Crystal & Case & Theory & Remark & Result \\
\hline
hydroxyl-covered monoclinic HfO$_2$(-111) with OH densities of 2.3 nm⁻² (terminal) and 2.3 nm⁻² (bridging) & O atom (bonded to C and Hf, and to Hf of the surface; one of 2 alike) of intact adsorbed Hf(OMe)4, coverage = 0.76/nm2 & PBEsol ΔSCF on r²SCAN+rVV10 geometries & its lab check passed, but had no case like this; a bond of the surface opens & O 1s XPS binding energy referred to the vacuum level of the surface before adsorption and calibrated to a single measured peak 536.60 eV; O 1s BE shift from the substrate signal 1.25 eV \\
α-Al$_2$O$_3$ (0001) (hydroxylated, bridging OH: 15.3 nm⁻²) & surface O atom (bonded to 2 Al, and to Si of the adsorbate; accepting an H bond from O; 0.1 Å above the adsorbate-free surface's top heavy atom) beside the adsorbed product of the step O-H* + SiH2(NEt2)2 → O-SiH2(NEt2)* + HNEt2, coverage = 0.73/nm2 & HSE06 ΔSCF on r²SCAN+rVV10 geometries & its lab check passed, but had no case like this; the product may have lower forms & O 1s XPS binding energy referred to the vacuum level of the surface before adsorption and calibrated to a single measured peak 535.08 eV; O 1s BE shift from the substrate signal 0.92 eV \\
SiO$_2$(101) (α-cristobalite, single SiOH: 4.9 nm⁻²) & surface O atom (bonded to H and Si, and to Hf of the adsorbate; level with the adsorbate-free surface's top heavy atom) beside the adsorbed product of the step Hf-O-H* + SiCl4 → Hf-O-SiCl3* + HCl (earlier: HfCl4 binds at O-H and loses Cl as HCl, then H2O replaces the grafted group's Cl with OH, releasing HCl (three times)), coverage = 0.61/nm2 & PBEsol ΔSCF on r²SCAN+rVV10 geometries & its lab check passed, but had no case like this; the product may have lower forms & O 1s XPS binding energy referred to the vacuum level of the surface before adsorption and calibrated to a single measured peak 539.66 eV; O 1s BE shift from the substrate signal 1.72 eV \\
bixbyite-phase In$_2$O$_3$(111) after hydroxylation, with 3.4 OH/nm² in bridging positions & - & r²SCAN ΔSCF on r²SCAN+rVV10 geometries & - & oxygen 1s ionisation energy (interior line, approx. 4 Å below the surface, relative to vacuum, calibrated against a single measured line) 533.87 eV \\